BeCd$_{4}$Se$_{2}$S$_{3}$ (space group C2)
functional: PET-OMAD-S+D3(BJ) (machine-learned potential)
shear modulus (VRH average): 20.85 GPa
Hill Young's modulus E$_{H}$: 56.58 GPa
max. Γ phonon freq. (computed cell): 545.4 1/cm
alloy formation enthalpy from the I-4 parent compounds BeCd$_{4}$Se$_{5}$ and BeCd$_{4}$S$_{5}$: 3.446 meV/atom
Poisson's ratio (Voigt–Reuss–Hill average): 0.357
polycrystalline longitudinal sound velocity: 4.231 km s⁻¹